With r²SCAN, we obtain for Co on the W site at the (114)[11̄0] symmetric tilt grain boundary in C11b WSi₂ (solute coverage of one atom per 0.82 nm²) (remark: not checked against measurements) a solute segregation energy to the energetically preferred site from a substitutional site in bulk WSi₂ (negative if bound) of -1.81 eV.